{"formula": "the transition state of the gas-phase abstraction Co(Me-amd)2 + CH3 → Co(CH3NC(CH2)NCH3)(Me-amd) + CH4", "case": "quintet path; Me-amd: N,N'-dimethylacetamidinate", "xc": "ωB97X-D3(BJ)", "modulus of the imaginary frequency ω‡ [1/cm]": 1740, "sum of Hirshfeld atomic charges Σq over the fragment from reactant 1 [e]": -0.02, "Nα − Nβ on the first reactant fragment": 3.48}
{"formula": "added Rh atom in a-Ta3N5", "case": "defect charge +1, EF at mid-gap, mean over cells (lowest-energy site in each)", "xc": "r2SCAN+rVV10 on r2SCAN geometries", "remark": "not checked against measurements; a learned potential made the glass", "insertion energy relative to bulk Rh [eV]": -0.37, "dissolution energy with respect to a free Rh atom [eV]": -6.15}
{"formula": "amorphous Ga-Zn oxide (Ga:Zn = 1:5)", "case": "O atom (bonded to 1 Ga and 3 Zn; 2.49 Å from the defect) (the higher in coupling of 2 such) at an O vacancy holding one H (charge +1; as H on metal; the missing O was bonded to 5 Zn; nearest metals Zn at 1.9 Å, Zn at 2.3 Å, Zn at 2.3 Å, Zn at 2.4 Å and Zn at 2.7 Å)", "xc": "HSE06 on r2SCAN geometries", "remark": "such values missed their lab check; a learned potential made the glass", "¹⁷O quadrupole coupling constant (C_Q) [MHz]": -3.16}
{"formula": "HfC", "sg": "Fm-3m", "case": "in tension along [111], other stresses relaxed", "xc": "r²SCAN", "remark": "past the first instability in r2SCAN", "Hf-C bond length (most elongated bond of this type) under a tensile strain of 17.5% [Å]": 2.430, "Hf-C bond length (most elongated bond of this type) under a tensile strain of 20% [Å]": 2.448, "Hf-C bond length (most elongated bond of this type) under a tensile strain of 22.5% [Å]": 2.465, "Hf-C bond length (most elongated bond of this type) under a tensile strain of 25% [Å]": 2.484, "Hf-C bond length (most elongated bond of this type) under a tensile strain of 27.5% [Å]": 2.503, "Hf-C bond length (most elongated bond of this type) under a tensile strain of 30% [Å]": 2.523}
{"formula": "amorphous In-Ga-Zn oxide (In:Ga:Zn = 5:1:6)", "case": "O atom (bonded to 1 In and 2 Zn; to 2 In and 2 Zn without the defect; 1.74 Å from the defect) at an O vacancy holding two H (charge +2; as one H on metal and a hydroxyl; the missing O was bonded to 2 In and 1 Ga; nearest metals Ga at 1.8 Å, In at 2.3 Å, In at 2.4 Å, Zn at 3.4 Å and Zn at 3.7 Å)", "xc": "r²SCAN", "remark": "such values missed their lab check; a learned potential made the glass", "¹⁷O quadrupole coupling constant (C_Q) [MHz]": 3.53, "electric field gradient asymmetry parameter": 0.37}
{"formula": "WZ AlN(0001) between (0001)-oriented ruthenium plates with no voltage across them", "case": "16 cation monolayers, hcp Ru strained to match the film in-plane, atomically abrupt single-domain model", "xc": "RPBE on r2SCAN+rVV10 geometries", "remark": "the same calculation in r2SCAN+rVV10 missed its lab check; sensitive to the k-mesh; includes any change in the interface's bonding", "change in electron Schottky barrier height on polarization reversal (P away from minus toward the electrode) [eV]": -0.15}
{"formula": "InGaZnO4", "sg": "P2/m", "case": "N on O's site next to N on O's site, Ga and Zn ordered in rows, charge +1, spin 1/2, on the O site with 2 Ga and 2 Zn at a mean 1.99 Å and the O site with 2 Ga and 2 Zn at a mean 1.99 Å, about C2h symmetry, nucleus: O with 2 Ga at 1.88 to 2.16 Å and 2 Zn at 1.97 to 1.99 Å, 3.32 Å from the atom with the most spin, mean of 4 alike", "xc": "HSE06", "¹⁷O isotropic hyperfine coupling constant [MHz]": -2.84, "¹⁷O dipolar hyperfine coupling T (A∥ = a_iso + 2T) [MHz]": -1.52, "∫(ρ↑ − ρ↓) dV over the atom's Voronoi cell [electrons]": 0.008, "p-projected spin magnetization within the atom's PAW sphere [electrons]": 0.007}
{"formula": "*CH3CH(CH3)OH → *CH3CH(CH2)OH + *H on CH2CHCHCH2*-precovered Ru(0001), 2.0 CH2CHCHCH2* nm⁻²", "case": "surface cell area 1.02 nm²", "xc": "harmonic transition-state theory on r2SCAN+rVV10//rev-vdW-DF2", "remark": "the same calculation in rev-vdW-DF2 missed its lab check on clean surfaces' barriers; any barrier to entering the layer is left out; may be too fast, as any rise to the separated fragments isn't counted", "log10 of the reactive uptake coefficient at 300 °C, excluding site blocking by the layer": -3.1}